Computed values

GaOSc2Ti in P4/mmm, no. 123
functional: TM
density of states within about 0.2 eV of the Fermi level: 0.656 states/eV per atom
spin polarisation near the Fermi level: -6.24 %
largest spin moment on one atom: 0.331 μB

CCsNO in R3m, no. 160
functional: vdW-DF2
remark: without LO-TO splitting
top optical phonon: 2136 cm⁻¹